{"formula": "La,Gd-codoped t-Hf₀.₅Zr₀.₅O₂ (P42/nmc) with 3.12% La and 3.12% Gd on the cation sublattice and 1.56% of O sites vacant for charge compensation", "case": "zero pressure, one Hf₁₅Zr₁₅LaGdO₆₃ SQS", "xc": "r²SCAN+rVV10", "remark": "the tetragonal cell is distorted, and is tetragonal only on average", "mean bond length of Gd [Å]": 2.343}